Computed values

a mean-field microkinetic model on r²SCAN+rVV10//rev-vdW-DF2 (worse than guessing on published processes) gives the thermal ALD cycle CoH(PF₃)₄ → purge → SiH₄ → purge → H₂ → purge for CoSi₂ on the Si-terminated (111) surface of CoSi₂ (doses: 10 Pa for 2 s then 100 Pa for 10 s then 100 Pa for 10 s, with 5 s purges) (remark: this model missed its lab check; growth from the precursor alone may be false; no growth of CoSi2, with solid SiP favoured; that may be false, as this functional puts deposition too far uphill) a net growth per cycle (GPC) of Co at 300 °C of 0.00 atoms/nm² and a net growth per cycle (GPC) of Si at 300 °C of 0.00 atoms/nm².

a mean-field microkinetic model on rev-vdW-DF2 (worse than guessing on published processes) predicts that the thermal CoSi ALD cycle Co(iPr-DAD)2/purge/SiH₄/purge on Co/Si-terminated CoSi(100) (doses: 10 Pa for 2 s then 100 Pa for 10 s, with 5 s purges, iPr-dad: 1,4-diisopropyl-1,4-diazabutadiene) (remark: this model missed its lab check; the model has no sink for the precursor's carbon, so any that stays limits growth; no growth of CoSi, with solid SiC favoured; that may be false, as this functional puts deposition too far uphill) has a net growth per cycle (GPC) of Co at 300 °C of 0.00 atoms/nm² and a net growth per cycle (GPC) of Si at 300 °C of 0.0067 atoms/nm².

a mean-field microkinetic model on r²SCAN+rVV10//rev-vdW-DF2 (worse than guessing on published processes) gives cobalt thermal ALD on Co(0001), precursor CoH(PF₃)₄, second reactant O₂, third reactant CH₃OH (doses: 10 Pa for 2 s then 100 Pa for 10 s then 100 Pa for 10 s, with 5 s purges) (remark: this model missed its lab check; self-limited growth, with solid Co3O4 favoured) a net growth per cycle (GPC) of Co at 200 °C of 0.44 atoms/nm².